Simulation summary

Crystal & Symmetry & measured & Functional & Remark & Result \\
\hline
Y$_3$Ga$_5$SiO$_{14}$ & P3, no. 143 & - & DFT-r2SCAN & signs depend on the cell's orientation & piezoelectric strain coefficient (d11) 12.7 pC/N; piezoelectric strain coefficient (d14) -31.4 pC/N; piezoelectric strain coefficient (d15) -30.0 pC/N; piezoelectric strain coefficient (d22) 15.9 pC/N; piezoelectric strain coefficient (d31) -2.3 pC/N; piezoelectric strain coefficient (d33) -0.3 pC/N \\
sillenite-type Bi$_{12}$GeO$_{20}$ & - & piezoelectric coefficient d14 33.9 pC/N (sillenite, single crystal) & DFT-r2SCAN & signs depend on the cell's orientation & piezoelectric strain coefficient (d14) -42.8 pC/N \\
Nb$_2$FeNiSn$_2$ & I$\bar{4}$2d, no. 122 & - & DFT-r2SCAN & signs depend on the cell's orientation & piezoelectric strain coefficient (d14) 21.9 pC/N; piezoelectric strain coefficient (d36) 26.5 pC/N \\
AlAs$_3$O$_9$ & Cc, no. 9 & - & DFT-r2SCAN & signs depend on the cell's orientation & piezoelectric strain coefficient (d31) 0.7 pC/N; piezoelectric strain coefficient (d32) -1.6 pC/N; piezoelectric strain coefficient (d33) 0.8 pC/N; piezoelectric strain coefficient (d35) 1.7 pC/N \\
ordered Ga$_{0.2}$Al$_{0.8}$P & Imm2, no. 44 & - & DFT-r2SCAN & signs depend on the cell's orientation & piezoelectric strain coefficient (d15) -0.4 pC/N; piezoelectric strain coefficient (d24) 0.3 pC/N; piezoelectric strain coefficient (d31) -0.2 pC/N; piezoelectric strain coefficient (d32) 0.2 pC/N; piezoelectric strain coefficient (d33) 0.0 pC/N \\
K$_3$Nb$_3$O$_6$(BO$_3$)$_2$ & P31m, no. 157 & - & DFT-r2SCAN & signs depend on the cell's orientation & piezoelectric strain coefficient (d11) -1.7 pC/N; piezoelectric strain coefficient (d15) -9.4 pC/N; piezoelectric strain coefficient (d31) 6.7 pC/N; piezoelectric strain coefficient (d33) -36.7 pC/N \\
zinc monoselenide (ZnSe) & R3m, no. 160 & - & DFT-r2SCAN & signs depend on the cell's orientation & piezoelectric strain coefficient (d15) -1.1 pC/N; piezoelectric strain coefficient (d22) 0.0 pC/N; piezoelectric strain coefficient (d31) -0.4 pC/N; piezoelectric strain coefficient (d33) 0.3 pC/N \\
MnFe(PO$_4$)$_2$ & Pmn2$_1$, no. 31 & - & r²SCAN+U and HSE06 & signs depend on the cell's orientation & piezoelectric strain coefficient (d15) 1.0 pC/N; piezoelectric strain coefficient (d24) 0.4 pC/N; piezoelectric strain coefficient (d31) 4.9 pC/N; piezoelectric strain coefficient (d32) 3.7 pC/N; piezoelectric strain coefficient (d33) 2.6 pC/N \\
V$_3$MoO$_6$ & R3, no. 146 & - & PBEsol+U & signs depend on the cell's orientation & piezoelectric strain coefficient (d11) 0.3 pC/N; piezoelectric strain coefficient (d14) -19.4 pC/N; piezoelectric strain coefficient (d15) -2.1 pC/N; piezoelectric strain coefficient (d22) 0.0 pC/N; piezoelectric strain coefficient (d31) -0.5 pC/N; piezoelectric strain coefficient (d33) -1.0 pC/N \\
Ge4Se9 & Pca21 & - & r²SCAN+rVV10 and r²SCAN & signs depend on the cell's orientation & piezoelectric strain coefficient (d15) 9.6 pC/N; piezoelectric strain coefficient (d24) 2.2 pC/N; piezoelectric strain coefficient (d31) -0.4 pC/N; piezoelectric strain coefficient (d32) 0.3 pC/N; piezoelectric strain coefficient (d33) 2.7 pC/N \\
CuMg$_2$GaSe$_4$ & I$\bar{4}$2m, no. 121 & - & DFT-r2SCAN & signs depend on the cell's orientation & piezoelectric strain coefficient (d14) -5.7 pC/N; piezoelectric strain coefficient (d36) -2.7 pC/N \\
Fe-langasite Sr$_3$Fe$_3$SbSi$_2$O$_{14}$ & - & - & r²SCAN+U and HSE06 & signs depend on the cell's orientation & piezoelectric strain coefficient (d11) -10.6 pC/N; piezoelectric strain coefficient (d14) -4.5 pC/N \\